Computed values

Formula, Space group, Case, Functional, Remark, Result
P21/c Hf0.5Zr0.5O2, -, "in-plane lattice fixed to the polar phase's (001) plane at 0% biaxial strain, most stable orientation of this phase, one Hf16Zr16O64 special quasirandom structure", r2SCAN+rVV10, not checked against measurements, "mean static relative permittivity at constant strain 18.5; static ε^S33 in the film frame, long axis along the normal and twofold axis in the plane 15.4; tr(ε∞)/3 4.76; lowest principal static dielectric constant at constant strain 15.1; middle eigenvalue of the static dielectric tensor at fixed strain 19.8; ε_max^S (static, largest principal value) 20.7"
zincblende gallium arsenide, F-43m, carbon substituting for arsenic (C_As), r²SCAN, -, carbon Bader net charge at a total defect charge of -1 -1.42 e
amorphous Ta2O5, -, "reaction Ta-O + H2 → Ta-H + H-O of one molecule with one Ta-O bond, at one 1.95 Å bond picked as typical, with the attacked Ta bonded to 6 O, and the leaving O to 2 Ta at an angle of 145° to the bond", PBE0-D3(BJ) on r2SCAN+rVV10 geometries, the same calculation in r2SCAN+rVV10 missed its lab check on reaction energies; a learned potential made the glass; other bonds change too; the search is unsure in glasses with a metal; reducing the cations instead may be far more favourable; the attacked bond doesn't fully break, "ΔrE relative to the infinitely separated molecule and glass, negative if exoergic 1.23 eV"
pyridine adsorbed on amorphous SiO2 with 2.1 OSiMe3 and 2.1 OH per nm², -, "undissociated, 0.69 molecules/nm²", RPBE-D3//r2SCAN+rVV10, "not checked against measurements; distant slab atoms move, so it may depend on the cell's size; one small patch, and a learned potential made the glass; the surface is metastable, as it has a lower form", E_ads (negative for stable adsorption) -0.75 eV
amorphous In-Ga-Zn-O (In:Ga:Zn = 1:1:2), -, "O atom (bonded to 1 In, 1 Ga and 2 Zn; 3.35 Å from the defect) at an O vacancy holding one H (charge +1; as H on metal; the missing O was bonded to 2 In and 2 Zn; nearest metals In at 1.9 Å, Zn at 2.5 Å, In at 2.6 Å, Zn at 3.0 Å and Zn at 3.4 Å)", r²SCAN, such values missed their lab check; a learned potential made the glass, C_Q(¹⁷O) 4.28 MHz; EFG tensor asymmetry 0.63
gas-phase reaction [YH3]2 → 2 YH3, -, -, ωB97M-V//PBE0-D3(BJ), not checked against measurements, "ΔH_diss at 298 K 271.0 kJ mol⁻¹; reaction Gibbs energy, ΔrG, at T = 298 K and p = 1 bar 214 kJ mol⁻¹; reaction Gibbs energy, ΔrG, at T = 500 K and p = 1 bar 175 kJ mol⁻¹; reaction Gibbs energy, ΔrG, at T = 700 K and p = 1 bar 136 kJ mol⁻¹"
the gas-phase dissociative ionization e⁻ + HfH(vinyl)3 → HfH(vinyl)2 + C2H3⁺ + 2 e⁻, -, -, CCSD(T)//ωB97X-D3(BJ), not checked against measurements, "Eth (thermochemical, 0 K) 12.41 eV"
an adlayer of Al(CH3) on Ir(111), -, 1.03 nm² cell, rev-vdW-DF2, -, "work function at an adsorbate density of 1.0 nm⁻² 5.30 eV; mean Bader partial charge summed over each adsorbate, at 1.0 adsorbates per square nanometer 1.37 e; work function at an adsorbate density of 2.9 nm⁻² 4.83 eV; mean Bader partial charge summed over each adsorbate, at 2.9 adsorbates per square nanometer 1.35 e; work function at an adsorbate density of 3.9 nm⁻² 4.70 eV; mean Bader partial charge summed over each adsorbate, at 3.9 adsorbates per square nanometer 1.35 e"
3C-silicon carbide, F-43m, "aluminum substituting for silicon (Al_Si), charge state -1, free-carrier scattering neglected, defect concentration 1 × 10²⁰ cm⁻³", HSE06 (partly with r2SCAN force constants) + T-matrix and Boltzmann transport, the same calculation in r2SCAN missed its lab check on dopants that give free carriers; the defect's scattering is probably a little low, average phonon-defect scattering rate at 2 THz 0.012 ns⁻¹; average phonon-defect scattering rate at 3 THz 0.058 ns⁻¹; average phonon-defect scattering rate at 4 THz 0.20 ns⁻¹; average phonon-defect scattering rate at 6 THz 1.8 ns⁻¹; average phonon-defect scattering rate at 8 THz 14 ns⁻¹; average phonon-defect scattering rate at 12 THz 19 ns⁻¹
amorphous Si3N4 surface with 4.3 NH2 nm⁻² and 4.3 NH nm⁻², -, "reaction N-H* + MoOF4 → N-MoOF3* + HF, slab cell with a surface area of 1.16 nm²", HSE06-D3(BJ)//r2SCAN+rVV10, r2SCAN+rVV10 missed its lab check on barriers; an electron probably moves on adsorption; its edge-sharing tetrahedra may be unusually reactive; one patch of a glass that a learned potential made; the slab has a lower form, activation barrier relative to the adsorbed state 0.76 eV
product complex of the gas-phase ligand exchange NbCl5 + Al(N(CH3)2)3 → Nb(N(CH3)2)Cl4 + Al(N(CH3)2)2Cl, -, in the singlet electronic state, PBE0-D3(BJ)//ωB97X-D3(BJ), not checked against measurements, ΔH_298 with respect to the isolated reactants -156.7 kJ mol⁻¹
"P42/nmc-phase Hf0.5Zr0.5O2 with 6.25% Al and 6.25% Ga cation substitution, compensated by vacancies on 3.12% of the O sites", -, "fully relaxed, single Hf14Zr14Al2Ga2O62 SQS", r2SCAN+rVV10, "the tetragonal cell is distorted, and is tetragonal only on average", "Al effective coordination number 4.5; d_mean(Al), bond length 1.841 angstrom; Hf effective coordination number 6.4; d_mean(Hf), bond length 2.121 angstrom; Zr effective coordination number 6.6; d_mean(Zr), bond length 2.146 angstrom"